{"compound": "Fe6SnGe", "space_group": "P4/mmm", "method": "DFT-HSE06", "computed band gap E_g [eV]": 0.0}
{"compound": "rhombohedral lithium tantalum oxide Li7TaO6", "space_group": "R3, #146", "system": "-2.25% equibiaxial strain in (11-20), other strain components zero", "method": "DFT-PBEsol", "lowest optical phonon frequency at Γ (imaginary shown as negative) [1/cm]": 185.4, "average high-frequency dielectric constant": 3.496, "n_avg (long-wavelength limit, mean over directions)": 1.870}
{"compound": "hexagonal La-Rh-In compound La3Rh2In3", "space_group": "P-62m, #189", "system": "at the lattice parameters of Sc3Rh2In3", "method": "DFT-PBEsol", "electronic DOS in a window of about ±0.2 eV centered on the Fermi energy [states/eV per atom]": 0.725}
{"compound": "CdHg3S4", "space_group": "R3m", "system": "at 0.5 GPa", "method": "optB86b-vdW", "volume per atom [Å^3/atom]": 26}
{"compound": "hexagonal Ti-In-Ga compound Ti6InGa", "space_group": "P-6m2, #187", "method": "DFT-PBEsol", "remark": "without LO-TO splitting", "highest optical phonon frequency at Γ [1/cm]": 276}
{"compound": "hexagonal Zr-In compound Zr3In", "space_group": "P6_3/mmc, #194", "method": "HSE12s", "computed band gap E_g [eV]": 0.0}
{"compound": "SnSi3", "space_group": "R-3m", "system": "+3% biaxial strain in the (0001) plane, other dimensions held", "method": "CHGNet 0.3.0 (machine-learned potential)", "remark": "without LO-TO splitting", "highest optical phonon frequency at Γ [1/cm]": 367}
{"compound": "LiBiF6", "space_group": "P312", "method": "DFT-r2SCAN", "elastic stiffness constant C33 [GPa]": 67.11, "elastic stiffness constant C44 [GPa]": 19.81, "Poisson's ratio (Voigt–Reuss–Hill average)": 0.230, "polycrystalline longitudinal elastic wave velocity v_l [km s⁻¹]": 3.225, "polycrystalline transverse sound velocity [km s⁻¹]": 1.910, "Debye temperature Θ_D from the average sound velocity [K]": 268.7}
{"compound": "rhombohedral CaTlSeI", "space_group": "R3m, #160", "method": "DFT (LDA)", "remark": "doubtful", "electron band mass [m_e]": 1.37}
{"compound": "AuAsO4", "space_group": "C2/c", "method": "r2SCAN+D3(BJ)-ATM", "volume per atom [Å^3/atom]": 15}
{"compound": "trigonal ZrSn2S3Se3", "space_group": "P3m1, #156", "method": "r2SCAN+D3(BJ)", "volume per atom [Å^3/atom]": 24}
{"compound": "rhombohedral In4Al4PAs7", "space_group": "R3m, #160", "method": "PBEsol+D3", "m_h* (harmonic average over directions) [m_e]": 0.177}
{"compound": "tetragonal Ti-Nb-Mo-Al compound TiNbMoAl", "space_group": "P4mm, #99", "system": "+5.4% shear, axes [001] and [110]", "method": "PBEsol+DMFT", "largest long-lived d-shell local moment in the paramagnetic state [μ_B]": 0.106, "maximum instantaneous local moment of a d shell [μ_B]": 1.746, "quasiparticle mass enhancement": 1.107}
{"compound": "B2 PdAl", "space_group": "Pm-3m, #221", "system": "-1.2% isotropic strain within the (001) plane", "method": "DFT-HSE06", "computed band gap E_g [eV]": 0.0}
{"compound": "tetragonal Ta-Ni-Al compound TaNi2Al", "space_group": "P4/mmm, #123", "method": "AM05", "volume per atom [Å^3/atom]": 13}
{"compound": "tetragonal cadmium mercury sulfide Cd4HgS5", "space_group": "I-4m2, #119", "method": "DFT-HSE06", "remark": "without LO-TO splitting", "highest optical phonon frequency at Γ [1/cm]": 292}